Within rev-vdW-DF2, a 2D slab of tetragonal CuO2Sn (space group P4mm) (1 layer) (remark: doubtful) is found to have a cleavage energy E_cl of 0.26 J m⁻².
A 2D slab of rhombohedral Bi2GeTe4 (space group R-3m) (2 layers) was studied in r2SCAN+rVV10, where its cleavage energy E_cl equals 0.30 J m⁻².
Within rev-vdW-DF2, a sheet of VGe2As (space group R3m) (2 layers) is found to have a cleavage energy E_cl of 0.69 J m⁻².
Within PBE+D3(BJ), a sheet of TiSSe (space group P3m1) (2 layers) is found to have a cleavage energy E_cl of 0.56 J m⁻².